Calculated properties

r²SCAN+rVV10 run on LaTe [No. 194] finished: enthalpy of formation = -1.76 eV per atom; vs lab value: LaTe (Fm-3m): formation enthalpy = -279.2 kJ/mol (298 K, Knudsen effusion mass spectrometry)
r²SCAN run on In2Se5 [No. 87] finished: enthalpy of formation = -0.44 eV per atom
r²SCAN+D4 run on α-As2Te3 [C2/m] finished: enthalpy of formation = 0.00 eV per atom; vs lab value: formation enthalpy = -9 kcal/mol (298 K)
r²SCAN run on NbNiP2 [P63/mmc] finished: enthalpy of formation = -0.32 eV per atom
GGA-PBEsol run on Ac3Pt [No. 164] finished: enthalpy of formation = -0.49 eV per atom
GGA-PBEsol run on CsLiCl2 [No. 15] finished: enthalpy of formation = -1.96 eV per atom
r²SCAN run on ThCd3 [P63/mmc] finished: enthalpy of formation = -0.19 eV per atom
GGA-PBE run on La2RuAl3 [R-3m] finished: enthalpy of formation = -0.46 eV per atom